Formula	System	Method	Remark	Log10 of the net rate per site in s⁻¹, ignoring competing reactions (150 °C)	Log10 of the net rate per site in s⁻¹, ignoring competing reactions (250 °C)	Log10 of the net rate per site in s⁻¹, ignoring competing reactions (350 °C)	Log10 of the net rate per site in s⁻¹, ignoring competing reactions (450 °C)
(101) face of α-cristobalite (SiO2) bearing 4.9 single silanol groups per square nanometer	reaction aniline → NHPh* + H* (by N-H scission, opening one of the surface's Si-O bonds), lateral cell area 1.63 nm², under 10 Pa of gas	transition-state theory on HSE06-D3(BJ)//r²SCAN+rVV10	r2SCAN+rVV10 missed its lab check on sticking probabilities; the product can fall back, so it assumes a further step that takes 1 s; with estimated vibrations	-21.9	-20.5	-19.6	-18.9